B3LYP-D4/C-PCM predicts that the breaking of the Si-O bond in a cluster model of SiO2, Si(OSiH3)(OH)2-OSiH3, on reaction with H3PO4 in the aqueous phase (1 further explicit water, etchant at 1 mol/L, associative path) (remark: this method missed its lab check) has a Gibbs free energy rise ΔG (25 °C, between the two barrier-defining points of ωB97M-V) of 81.5 kJ mol⁻¹.
RPBE//r2SCAN+rVV10 gives the reaction S(g) → S(surface) on clean p(2×2)-reconstructed Si(100) surface with asymmetric (buckled) dimers after uptake of 13.5 S atoms/nm² (1.18 nm² cell) (remark: r2SCAN+rVV10 missed its lab check on metals; a rebuilt layer, which a real surface needn't reach) a mean ΔE_rxn from zero up to this coverage of -4.13 eV.
DD-PBE0 on HSE06 geometries predicts that C on O's site next to N on O's site in monoclinic ZrO2 in P21/c (charge 0, spin 1/2, on the O site with 4 Zr at a mean 2.21 Å and the O site with 3 Zr at a mean 2.09 Å, about C1 symmetry, nucleus: Zr with 5 O at 2.03 to 2.46 Å, 1 C at 2.13 Å and 1 N at 2.15 Å, 2.15 Å from the atom with the most spin) (remark: this charge is never the stable one) has a ⁹¹Zr nuclear quadrupole coupling constant (NQCC) of -56.9 MHz and a site spin magnetisation (Voronoi-cell integration) of 0.014 electrons.
RPBE//r2SCAN+rVV10 gives the ligand transfer F* + SiCl4 → Cl* + SiFCl3, which hands Cl to a top Al atom (originally bonded to 2 O and 2 F; already with 1 Cl in place of as many F) on fluorinated alpha-Al2O3(0001), 10.2 F/nm² (1.37 nm² cell) (remark: not checked against measurements; other bonds change too; the product has a lower form; the starting surface has a lower form) an overall reaction energy, separated reactants to separated products of 2.40 eV and a product desorption energy of 0.91 eV.